First-principles data

compound & space group & system & method & specific surface energy [J/m2] \\
\hline
Cs2NaMnH6 & P-3m1 & (11-20) surface, 9.3 Å film & r²SCAN & 0.26 \\